tetragonal Ti₂TaIr in P4₂/mmc; r2SCAN meta-GGA; Ti-site μ_spin magnitude (incl. SOC) 0.33 μB
monoclinic CsBa(CO₃)₂ in C2/c; r2SCAN meta-GGA; density of states at the Fermi energy 0.54 per eV per atom
monoclinic Ba₄PtSeBr₂ in P2/m; r2SCAN+rVV10; density of states at the Fermi energy 0.39 per eV per atom
C3H7BaN3O3S3 in P21/c; r2SCAN+rVV10; conduction-band effective mass 4.20 m_e
C22H14Br2F4N6O2Zn in C2; r2SCAN+rVV10; electric field gradient (EFG) Vzz at zinc nuclei -2.41 ×10²¹ V/m²; Zn quadrupolar asymmetry parameter ηQ 0.41; Zn quadrupolar coupling constant CQ (absolute value) 7.12 MHz; maximum zinc nuclear quadrupole resonance (NQR) frequency 2.07 MHz; electric field gradient (EFG) Vzz at oxygen nuclei -15.4 ×10²¹ V/m²; O quadrupolar asymmetry parameter ηQ 0.10
orthorhombic ordered LaIn₀.₅Al₂.₅ in Amm2; r2SCAN meta-GGA; occupation n_5d per La atom 2.4; occupied La 5d band center relative to the Fermi level -1.83 eV; occupation n_4f per La atom 0.1; occupied La 4f band center relative to the Fermi level -1.21 eV; occupation n_5s per In atom 1.0; occupied In 5s band center relative to the Fermi level -5.48 eV
monoclinic C₉H₁₁N₃O₂S in Cc; r2SCAN+rVV10; calculated energy gap 2.6 eV
hexagonal SrIn₆Sn₄ in P6̄m2; r2SCAN meta-GGA; occupation n_5s per In atom 1.4; occupied In 5s band center relative to the Fermi level -4.71 eV; occupation n_5p per In atom 1.7; occupied In 5p band center relative to the Fermi level -3.56 eV; occupation n_5s per Sn atom 1.5; occupied Sn 5s band center relative to the Fermi level -6.98 eV
orthorhombic Nb₃GaSi in Cmmm; r2SCAN meta-GGA; 11 component of the elastic stiffness tensor in Voigt notation 351 GPa; 12 component of the elastic stiffness tensor in Voigt notation 119 GPa; 13 component of the elastic stiffness tensor in Voigt notation 129 GPa; 22 component of the elastic stiffness tensor in Voigt notation 337 GPa; 23 component of the elastic stiffness tensor in Voigt notation 117 GPa; 33 component of the elastic stiffness tensor in Voigt notation 302 GPa
monoclinic Mg₇In₂Al₂ in C2/m; r2SCAN meta-GGA; nearest-neighbour spacing d(Al–Al) 2.88 Å; nearest-neighbour spacing d(Mg–Mg) 2.89 Å; NN Mg–Al separation 2.90 Å; NN Mg–In separation 2.92 Å
Zr2RuAl3 in P63/mmc; r2SCAN meta-GGA; electric field gradient (EFG) Vzz at zirconium nuclei 3.34 ×10²¹ V/m²; Zr quadrupolar asymmetry parameter ηQ 0.00; Zr quadrupolar coupling constant CQ (absolute value) 14.2 MHz; maximum zirconium nuclear quadrupole resonance (NQR) frequency 4.26 MHz; electric field gradient (EFG) Vzz at ruthenium nuclei 4.19 ×10²¹ V/m²; Ru quadrupolar asymmetry parameter ηQ 0.00
Sr2FeSnO6 in Fm-3m; r2SCAN+U; electric field gradient (EFG) Vzz at strontium nuclei 0.00 ×10²¹ V/m²; electric field gradient (EFG) Vzz at iron nuclei 0.00 ×10²¹ V/m²; electric field gradient (EFG) Vzz at tin nuclei 0.00 ×10²¹ V/m²; electric field gradient (EFG) Vzz at oxygen nuclei 11.4 ×10²¹ V/m²; O quadrupolar asymmetry parameter ηQ 0.00; O quadrupolar coupling constant CQ (absolute value) 7.05 MHz
monoclinic ZnVAs₂O₇ in P2₁/c; r2SCAN+U; density of states effective mass for electrons 6.9 m_e; effective conduction band density of states (300 K) 4.5e+20 cm⁻³; energy offset of the next same-spin conduction band 0.00 eV; exchange splitting between the conduction band minima of the two spin channels 0.59 eV; mh 10 m_e; hole density-of-states effective mass 8.5 m_e
Mg5Zn4 in P63/mcm; r2SCAN meta-GGA; real permittivity ε′ at 633 nm -32; imaginary permittivity ε″ at 633 nm 15
orthorhombic ZrNi₂Ir in Pmmn; r2SCAN meta-GGA; average volume per atom 14 A^3/atom
cubic K₆Na₁₅Tl₁₈H in Pm3̄; r2SCAN meta-GGA; mean Bader effective charge QB of K 0.71 e; mean Bader effective charge QB of Na 0.75 e; mean Bader effective charge QB of Tl -0.85 e; mean Bader effective charge QB of H -0.31 e
triclinic Sb₂S₃ in P1̄; r2SCAN+rVV10; 11 component of the elastic stiffness tensor in Voigt notation 35.7 GPa; 12 component of the elastic stiffness tensor in Voigt notation 16.0 GPa; 13 component of the elastic stiffness tensor in Voigt notation 5.3 GPa; 22 component of the elastic stiffness tensor in Voigt notation 24.3 GPa; 23 component of the elastic stiffness tensor in Voigt notation 5.7 GPa; 33 component of the elastic stiffness tensor in Voigt notation 27.0 GPa
monoclinic Zr₃Co₂Ga₄ in C2/m; r2SCAN meta-GGA; NN Co–Ga separation 2.36 Å; NN Zr–Co separation 2.72 Å; NN Zr–Ga separation 2.86 Å
orthorhombic Ca₃AgGe₃ in Cmcm; r2SCAN meta-GGA; real permittivity ε′ at 633 nm 4.6; imaginary permittivity ε″ at 633 nm 17
triclinic MnP₃O₉ in P1̄; r2SCAN+U; largest local spin moment inside an integration sphere 3.30 μB
triclinic Lu₃AgO₆ in P1̄; HSE06 hybrid DFT; calculated Eg (direct) 2.44 eV; calculated Eg^SOC 2.11 eV
orthorhombic Rb₄OIBr in Cmcm; r2SCAN+rVV10; conduction-band effective mass 0.39 m_e
tetragonal La₃In₄Ge in I4/mcm; r2SCAN meta-GGA; formation energy per atom -0.7 eV/atom
monoclinic La₅YBi₆ in C2/m; r2SCAN+rVV10; 11 component of the elastic stiffness tensor in Voigt notation 93.3 GPa; 12 component of the elastic stiffness tensor in Voigt notation 27.9 GPa; 13 component of the elastic stiffness tensor in Voigt notation 40.5 GPa; 22 component of the elastic stiffness tensor in Voigt notation 93.7 GPa; 23 component of the elastic stiffness tensor in Voigt notation 40.7 GPa; 33 component of the elastic stiffness tensor in Voigt notation 80.6 GPa